Computed values

Q: What does rev-vdW-DF2 give for the reaction MoH2Cp2* + O* → MoH2(Cp)* + cyclo[CH(O)CHCHCHCH]* on Mo(110) precovered with 6.8 O per nm² (1.75 nm² cell) (remark: the barrier may be far too high, as the path may not begin at the reactant's lowest pose; the barrier may be too low, as DFT didn't follow the whole path; DFT didn't follow the whole path)?
A: The forming C-O bond distance at the TS is 1.82 Å, the imaginary frequency of the transition state (magnitude, rigid slab) is 443 cm-1 and the ZPE correction to the forward barrier is 0.01 eV.